First-principles data

We ran LDA on monoclinic AgInMgSn (Cm, #8) and found that its DOS near EF (about ±0.2 eV) is 0.337 states/eV per atom and its Fermi velocity averaged over the Fermi surface is 7.028 10⁵ m/s.

When monoclinic lead tetrachloride (C2/c, #15) (external pressure of 1.5 GPa) is calculated with r2SCAN+D3(BJ), the computed direct band gap is 1.883 eV.

When tetragonal Ge4MoNi2Zr (P4mm, #99) is calculated with PBEsol+DMFT, the largest lasting magnetic moment of any d shell in the paramagnetic regime is 0.137 Bohr magnetons, the max. d-shell μ_inst is 1.756 Bohr magnetons and the QP mass enhancement is 1.280.

We ran PBEsol on orthorhombic STeZr2 (Pmc21, #26) and found that its DOS near EF (about ±0.4 eV) is 0.499 states/eV per atom, its isotropic shear modulus μ (Hill approximation) is 44.86 GPa, its Young's modulus (Voigt–Reuss–Hill average) is 115.3 GPa, its highest zone-center phonon frequency of the computed cell is 354.4 cm^-1, its polycrystalline Poisson's ratio ν (Hill average) is 0.285 and its polycrystalline longitudinal sound velocity is 4.766 km/s.

We ran PET-OMAD-S (machine-learned potential) on tetragonal GeLaZn (P4/nmm, #129) and found that its isotropic shear modulus μ (Hill approximation) is 30.12 GPa, its Young's modulus (Voigt–Reuss–Hill average) is 77.86 GPa, its C11 is 106.4 GPa, its C12 is 32.14 GPa, its C13 is 39.97 GPa and its C33 is 130.6 GPa.

We ran PBEsol on orthorhombic Br4Cs3Fr (Cmmm, #65) (remark: without LO-TO splitting) and found that its ω_max(Γ) is 84 cm^-1.

When monoclinic Br4Cs3Fr2H (Cm, #8) is calculated with PBEsol, the formation energy per atom is -1.5 eV/atom.

When orthorhombic HgPb3Sn2Te6 (Amm2, #38) is calculated with HISS, the atomic volume is 33 Å^3/atom.